Crystal & Symmetry & Theory & Result \\
\hline
tetragonal Cr-Fe-Rh compound CrFeRh$_{2}$ & I$\bar{4}$m2, tetragonal & r2SCAN meta-GGA & reflectivity (450 nm) 64 %; reflectivity (550 nm) 61 %; reflectivity (633 nm) 65 %; reflectivity (650 nm) 65 % \\
Sr4RhGa & C2/c & r2SCAN meta-GGA & plasma energy 1.70 eV; root-mean-square Fermi velocity 3.08 ×10⁵ m/s; product of electrical resistivity ρ and carrier mean free path λ 58.8 ×10⁻¹⁶ Ω m²; lowest plasma frequency ω$_{p}$ 1.46 eV; maximum plasma frequency 2.06 eV; product of bulk resistivity and mean free path (ρ$_{0λ}$) along the optimal axis 43.3 ×10⁻¹⁶ Ω m² \\